First-principles data

Crystal	Space group	Case	Theory	Remark	Result
HfZrAs2S2	C2	neutral Hf vacancy, 30-atom cell	r²SCAN+D3(BJ)-ATM	-	density of states within about 0.4 eV of the Fermi energy 0.258 states/eV per atom
Al2SiTe	I-42d	-	DFT (LDA)	doubtful: it includes the strain energy of another functional's geometry	ΔHf -0.1 eV per atom
CaHSbZn(11-20) surface	R-3m	10.8 Å film	TM	-	VBM depth below vacuum 4.2 eV
AuNb2Ta3	Cmmm	-	HSEsol	-	density of states within about 0.4 eV of the Fermi energy 0.641 states/eV per atom; mixing energy relative to Nb5Au and Ta5Au in the Cmmm structure -25.28 meV per atom
CoMnRhZn	F-43m	-	GAM	-	theoretical VBM–CBM gap 0.0 eV
AlGe3La2Pt4	P-4m2	neutral platinum vacancy (site 2 of 3), 30-atom cell, from the pure elements	DFT (PBEsol)	-	energy of formation 1.4 eV
cubic CdCl3Cs	-	neutral interstitial cesium, 40-atom cell, from the pure elements	DFT (r2SCAN)	-	energy of formation 0.6 eV
AuInTe2	Pbcn	neutral tellurium-on-gold antisite, 32-atom cell	HSE06+D3(BJ)	-	theoretical energy gap between occupied and unoccupied states 0.000 eV
AgCoZr4	P4/mcc	substitutional hafnium on the zirconium site, 1 in 16	r²SCAN+SOC	-	substitution energy E_sub 0.0 eV
YbCuSb	Cmc21	Bi substituting for Sb, 1 in 8	DFT (r2SCAN)	doubtful: it includes the strain energy of another functional's geometry	substitution energy E_sub 0.5 eV
Y2ZnIn	Fm-3m	(110) surface, 12.8 Å film	DFT (PBEsol)	-	workfunction 3.7 eV
Pt2Ta	I4/mmm	-	DFT (PBEsol)	-	density of states within about 0.4 eV of the Fermi energy 0.402 states/eV per atom
La2P2PdPt	P-6m2	-	DFT (PBEsol)	-	density of states within about 0.4 eV of the Fermi energy 0.397 states/eV per atom
N2NbY(010) surface	Pnma	6.5 Å film	vdW-DF3-opt1	-	theoretical VBM–CBM gap 0.0 eV
Au2In3IrY3(10-10) surface	P-62m	13.2 Å film	LDA (VWN)	doubtful: it includes the strain energy of another functional's geometry	surface energy per unit area 1.5 J m-2
LaMg8	I4/mmm	-	SevenNet-0 (machine-learned potential)	doubtful: it relaxed to a cell whose proportions differ from the given one's by over 8%	lowest zone-centre optic mode frequency (negative when imaginary) 82.26 cm⁻¹